{"formula": "Mo2 Pd1 Ru1", "sg": "I4/mmm", "xc": "DFT-r2SCAN", "absorption of a small sphere in water (400 to 700 nm) [μm²/μm³]": 7.4, "absorption of a small sphere in water (700 to 1350 nm) [μm²/μm³]": 2.9}
{"formula": "Bi2 In2 P1 Sr2", "sg": "C2/m", "xc": "r2SCAN+rVV10", "absorption of a small sphere in water (400 to 700 nm) [μm²/μm³]": 19, "absorption of a small sphere in water (700 to 1350 nm) [μm²/μm³]": 4.8}
{"formula": "Ir1 Pt5 Sc6", "sg": "Cmmm", "xc": "DFT-r2SCAN", "absorption of a small sphere in water (400 to 700 nm) [μm²/μm³]": 31, "absorption of a small sphere in water (700 to 1350 nm) [μm²/μm³]": 5.3}
{"formula": "Ag3 Al6 Zn2", "sg": "R-3m", "xc": "DFT-r2SCAN", "absorption of a small sphere in water (400 to 700 nm) [μm²/μm³]": 6.4, "absorption of a small sphere in water (700 to 1350 nm) [μm²/μm³]": 1.3}
{"formula": "Ag1 Cu1 Zn6", "sg": "Pmm2", "xc": "DFT-r2SCAN", "absorption of a small sphere in water (400 to 700 nm) [μm²/μm³]": 9.3, "absorption of a small sphere in water (700 to 1350 nm) [μm²/μm³]": 5.0}
{"formula": "CrB-type PrNi", "xc": "DFT-r2SCAN", "absorption of a small sphere in water (400 to 700 nm) [μm²/μm³]": 14, "absorption of a small sphere in water (700 to 1350 nm) [μm²/μm³]": 4.8}
{"formula": "Mn1 Nb1 Ru1 Zn1", "sg": "F-43m", "xc": "DFT-r2SCAN", "absorption of a small sphere in water (400 to 700 nm) [μm²/μm³]": 8.8, "absorption of a small sphere in water (700 to 1350 nm) [μm²/μm³]": 3.6}
{"formula": "Au6 Nb1 Pd2", "sg": "C2/m", "xc": "DFT-r2SCAN", "absorption of a small sphere in water (400 to 700 nm) [μm²/μm³]": 10, "absorption of a small sphere in water (700 to 1350 nm) [μm²/μm³]": 4.0}
{"formula": "Ag4 Ge2 Sr3", "sg": "C2/m", "xc": "DFT-r2SCAN", "absorption of a small sphere in water (400 to 700 nm) [μm²/μm³]": 33, "absorption of a small sphere in water (700 to 1350 nm) [μm²/μm³]": 5.4}
{"formula": "V6IrAs", "sg": "Pm-3", "xc": "DFT-r2SCAN", "absorption of a small sphere in water (400 to 700 nm) [μm²/μm³]": 9.5, "absorption of a small sphere in water (700 to 1350 nm) [μm²/μm³]": 2.4}
{"formula": "Au6 Pd1 Zn8", "sg": "R-3", "xc": "DFT-r2SCAN", "absorption of a small sphere in water (400 to 700 nm) [μm²/μm³]": 21, "absorption of a small sphere in water (700 to 1350 nm) [μm²/μm³]": 2.6}
{"formula": "Au1 Cu1 Sn2 Sr1", "sg": "I-4m2", "xc": "DFT-r2SCAN", "absorption of a small sphere in water (400 to 700 nm) [μm²/μm³]": 15, "absorption of a small sphere in water (700 to 1350 nm) [μm²/μm³]": 10}